r2SCAN, harmonic gives TiRh8Cu3Sn4 in Pm-3m (element: Sn) an RMS displacement of Sn along one axis at 298 K (r2SCAN) of 0.068 angstrom.
r2SCAN, harmonic gives tetragonal Ti2IrCuSn2 in I-42d (element: Sn) an RMS displacement of Sn along one axis at 298 K (r2SCAN) of 0.069 angstrom.